- ordered SnS<sub>1.5</sub>Te<sub>0.5</sub> (Pm), with the lattice vectors of W<sub>2</sub>S<sub>3</sub>Te: rVV10 (remark: without LO-TO splitting) highest optical phonon frequency at Γ 375 cm⁻¹
- As4Se3Te3 (Cm), -1% biaxial strain in the (100) plane: PET-OMAD-S+D3(BJ) (machine-learned potential) (remark: without LO-TO splitting) highest optical phonon frequency at Γ 225 cm⁻¹